DFT results

Within DFT (r2SCAN), In/Y co-substituted wurtzite AlN with cation-site fractions of 4.17% In and 4.17% Y (relaxed lattice parameters and positions (zero stress), one Al44In2Y2N48 SQS, no configurational averaging) (remark: the same calculation in r2SCAN+rVV10 missed its lab check) is found to have a thickness-extensional coupling factor squared, k_t² of 7.0 %.

the product complex of the gas-phase abstraction MoH2Cp2 + H → MoHCp2 + H2 (doublet state) was studied in ωB97X-D3(BJ), where its entropy change from the isolated reactants at 298 K and 1 bar equals -45.3 J/(mol K), its net charge of the first reactant fragment from Hirshfeld population analysis equals 0.00 e and its total spin population on the atoms of the first reactant equals 1.00.

Within PBEsol at r2SCAN's lattice, a nearest-neighbor H_i–H_i pair in GaAs (charge 0, Cs but nearly D2d symmetry, local vibrational mode: the highest of 4, mainly a stretch of H-H) is found to have a harmonic mode frequency ω (64-site supercell, Brillouin zone sampled at one point) of 3801 1/cm.

Within ωB97M-V//ωB97X-D3(BJ), the gas-phase dissociation SnClI⁻ → SnI + Cl⁻ (remark: not checked against measurements) is found to have a ΔE of dissociation at 0 K of 2.01 eV.

A C atom (in CHF2; bonded to H and 2 F, and to Si of the surface) of reacted CF2 (turned into CHF2 (with H from the slab, on Si)) on Si(111) slab with every first-layer Si singly terminated by H (surface coverage 0.87 nm⁻²) was studied in HSE06 ΔSCF on r2SCAN+rVV10 geometries (remark: other products may be lower), where its binding energy E_b of the carbon 1s level with respect to the vacuum level of the surface without adsorbates (calibrated to one measured line) equals 293.17 eV.

Within r2SCAN + T-matrix and Boltzmann transport, an Al_i center in 4H-SiC (4H, q = +3, n_def = 1×10²⁰ cm⁻³, without phonon-carrier scattering, isotropic average) (remark: this method missed its lab check on dopants that give free carriers; the defect's scattering is probably a little low) is found to have a lattice thermal conductivity κ_L at 300 K for a boundary mean free path of 20 nm of 23.0 W m-1 K-1, a lattice thermal conductivity κ_L at 300 K for a boundary mean free path of 100 nm of 51.6 W m-1 K-1 and a lattice thermal conductivity κ_L at 300 K for a boundary mean free path of 1000 nm of 120 W m-1 K-1.

An As atom (bonded to 2 Al at 2.48 Å and 2 In at 2.62 Å; 8.1 Å into the In0.5Al0.5As from the interface) in a stack of fully strained In0.5Al0.5As on (001) In0.5Ga0.5As was studied in HSE06 ΔSCF (remark: atoms' shifts narrowly missed their lab check; one small model of the interface; the alloy is an ordered stand-in; includes this model's interface dipole), where its As 3d chemical shift from the average binding energy in the bulk-like region of the In0.5Ga0.5As equals -0.04 eV.

the dissociation of gaseous NI into N and I atoms was studied in CCSD(T)//ωB97X-D3(BJ) (remark: not checked against measurements), where its BDE at 0 K equals 1.53 eV.

H2 on Cp-precovered Mo(110) (1.7 Cp/nm²) (lateral cell area: 1.75 nm²) was studied in optB88-vdW//rev-vdW-DF2 (remark: the same calculation in rev-vdW-DF2 missed its lab check on clean surfaces), where its adsorption energy, with more negative values meaning stronger binding equals -0.33 eV.

Within r2SCAN+rVV10, the band of the C-H stretch of CH2 bonded to C and N (the highest in wavenumber of 3 such; 2 modes per cell) at the reacting site after the step Hf(NEtMe)4 → Hf(NEtMe)3* + NEtMe* on clean (0001) surface of the β polymorph of Si3N4 (A_cell = 1.5 nm²) (remark: the product may have lower forms) is found to have a mean bond distance of the stretching bonds of 1.089 Å and a Cartesian IFC between the bonded atoms in the bond direction of 30.4 eV/Å².

Within DFT (r2SCAN), a free-standing 1.64 nm diameter [100] nanowire of TaAs [I41md] (42 atoms per repeat, as Ta21As21) (remark: this method missed its lab check on elements' work functions; partly reconstructed from the ideal cut; magnetic here, unlike the bulk, perhaps spuriously) is found to have a WF of 3.91 eV.

An In atom (bonded to 5 O; 2.63 Å from the defect) at an O vacancy (charge +2; the missing O was bonded to 1 In and 2 Ga; nearest metals Ga at 1.9 Å, Ga at 2.0 Å, In at 2.6 Å, In at 3.0 Å and Zn at 3.5 Å) in reduced-density amorphous InGaZnO4 (ρ = 5.24 g cm⁻³) was studied in DFT (r2SCAN) (remark: such values missed their lab check, which had only other elements; a learned potential made the glass), where its nuclear quadrupole interaction constant C_Q(¹¹⁵In) equals 156 MHz and its EFG tensor asymmetry equals 0.37.